Compound	Space group	Case	Theory	Calculated band gap [eV]
OsPAs	Pmn2_1	at 4 GPa	HSEsol	1.38
CdPbSe2	P4mm	at 1 GPa	GGA-PBEsol	0.00
LaAlSi	I4_1md	under biaxial strain of +1.2% in the (001) plane	DFT-LDA	0.00
Sn2SSe	-	2D sheet, in the Ge2SSe lattice	PBE0@PBE	2.16